DFT results

DFT-PBE predicts that Ge₃C (space group R3m) (at 4 GPa) has a change in volume of -4.395 %. DFT-PBEsol gives Zr₂BiAuO₆ (space group P4/mmm) (at 3 GPa) a change in volume of -1.722 %. DFT-PBEsol gives Hg₃PbSeTe₃ (space group P4/mmm) (at 6 GPa) a change in volume of -8.418 %. DFT-PBEsol gives HfSi5C5Sn (space group P3m1) (at 5 GPa) a change in volume of -2.829 %.